Formula  Space group  Case  Functional  Result
Al<sub>2</sub>C  #194  -  PBEsol  V/N 13.1 Å^3/atom
(110) Y<sub>2</sub>Mg<sub>3</sub> surface  #123  7.9-Å-thick slab  HSE06  calculated electronic band gap 0.00 eV